Simulation summary

crystal, case, theory, remark, result
"thermal ALD of NiSi on Ni/Si-terminated NiSi(111) from NiCp2, then SiHCl3, then H2", "doses: 10 Pa for 2 s then 100 Pa for 10 s then 100 Pa for 10 s, with 5 s purges", a mean-field microkinetic model on optB88-vdW//rev-vdW-DF2 (worse than guessing on published processes), "this model missed its lab check; the model has no sink for the precursor's carbon, so any that stays limits growth; some by-products' volatility is assumed; no growth of NiSi, with solid SiC favoured; that may be false, as this functional puts deposition too far uphill; not yet steady", net Ni atom uptake per ALD cycle at 200 °C 0.00 atoms/nm²; net Si atom uptake per ALD cycle at 200 °C 0.00 atoms/nm²
bixbyite In2O3, "Zn_In center, charge +1, spin 1, on the In site with 6 O at a mean 2.19 Å, about C2 symmetry", PBEsol on HSE06 geometries, "a lower, rearranged state exists", total net spin on indium atoms -0.04 electrons; total net spin on oxygen atoms 1.99 electrons; total net spin on zinc atoms 0.04 electrons
low-density amorphous InGaZnO4 (4.75 g/cm³), "H atom (neighbours In at 1.75 Å (which has 3 O); nearest O at 2.96 and 3.03 Å) at an O vacancy holding one H (charge +1; as H on metal; the missing O was bonded to 2 In and 1 Zn; nearest metals In at 2.1 Å, Zn at 2.5 Å, In at 2.6 Å, Zn at 2.9 Å and Zn at 3.7 Å)", HSE06 on r2SCAN geometries, "such values missed their lab check, which had only other elements; a learned potential made the glass", electric quadrupole coupling constant C_Q of the ²H nucleus 0.063 MHz; quadrupole asymmetry parameter η 0.01
hydroxylated α-cristobalite SiO2(101) with 4.9 single silanols per nm², "etch step (*NH)(*O)2SiF + HCl(g) → (*O)2SiClF···*NH2 (HCl adding across the Si-N back bond; NH in place of one of the site's O neighbours), 1.63 nm² cell", transition-state theory on RPBE//r2SCAN+rVV10, r2SCAN+rVV10 missed its lab check on barriers, "log10 of the rate in s⁻¹ at which a free site reacts over the barrier with the gas at 1 Torr, 25 °C -12.3; log10 of the rate in s⁻¹ at which a free site reacts over the barrier with the gas at 1 Torr, 250 °C -6.1; log10 of the rate in s⁻¹ at which a free site reacts over the barrier with the gas at 1 Torr, 600 °C -2.7"
Hf0.5Zr0.5O2 (polar orthorhombic Pca2₁) doped with Mg on 3.12% of the cation sublattice and charge-balanced by vacancies on 1.56% of O sites, "(001) film at +3% biaxial strain, one quasi-random Zr16Hf15MgO63 cell", r2SCAN+rVV10, not checked against measurements, a lattice parameter 5.399 Å; b-axis lattice constant 5.189 Å; lattice constant c 4.996 Å
polar orthorhombic (Pca21) HfO2 with Al on 6.25% of the cation sites and Nb on 6.25% of the cation sites, "(001) film at 0% biaxial strain, one quasi-random Hf28Al2Nb2O64 cell, single domain, axis 1 the long one and 3 along the polarization as counted from fluorite", r2SCAN, not checked against measurements, elastic constant C11 303 GPa; elastic constant C22 397 GPa; elastic constant C33 402 GPa; elastic constant C23 130 GPa; elastic constant C13 84 GPa; elastic constant C12 112 GPa
splitting of surface-bound HCl into adsorbed chlorine and hydrogen atoms on Si-terminated tetragonal WSi2(112), -, harmonic transition-state theory on optB88-vdW//rev-vdW-DF2, the same calculation in rev-vdW-DF2 missed its lab check on barriers, "log10 of the forward rate constant in s⁻¹ at 200 °C 9.8; log10 of the forward rate constant in s⁻¹ at 300 °C 10.1; log10 of the forward rate constant in s⁻¹ at 400 °C 10.4; log10 of the reverse rate coefficient in s⁻¹ per surface site at 300 °C, for unit coverages of the reacting species -5.0; log10 of the reactive sticking probability at 300 °C -1.5"
gas-phase ligand exchange Al(CH3CH(CH3)O)(CH3)2 + Si2H6 → AlH(CH3CH(CH3)O)(CH3) + CH3SiH2SiH3, -, transition-state theory with Eckart tunneling on r2SCAN-D4//ωB97X-D3(BJ), not checked against measurements, common logarithm of the high-pressure limiting rate coefficient in cm³ molecule⁻¹ s⁻¹ at 100 °C -29.1; common logarithm of the high-pressure limiting rate coefficient in cm³ molecule⁻¹ s⁻¹ at 200 °C -26.3; common logarithm of the high-pressure limiting rate coefficient in cm³ molecule⁻¹ s⁻¹ at 300 °C -24.6; common logarithm of the high-pressure limiting rate coefficient in cm³ molecule⁻¹ s⁻¹ at 400 °C -23.3